First-principles data

With PBEsol, we obtain for the twin boundary on (21-31) in hcp Ti (remark: not checked against measurements; may depend on the cell's size; the boundary is a wide layer) an interfacial work of separation of 3.86 J m⁻².
With r²SCAN, we obtain for the L10 TiAl(101) / 7.2 F atoms per nm² / L10 TiAl(101) junction (sequence from the lowest layer up, close-packed rows parallel, top and bottom leads aligned) (remark: this method missed its lab check; an idealized interface; the parted faces rebuild; a lower electronic state may exist) a work of separation at the weakest cut of 1.38 J m⁻².